SevenNet-0 (machine-learned potential) run on FeNi₄Pt₃(010) surface [Immm, no. 71], 7.5 Å thick film finished: surface energy = 1.73 J/m²